Simulation summary

Compound  Space group  Functional  ρph(300 K) along the best-conducting direction (r2SCAN) [μΩ cm]
Ag1 Hf1 Ir2 Mg2  P-3m1  DFT-r2SCAN  17.59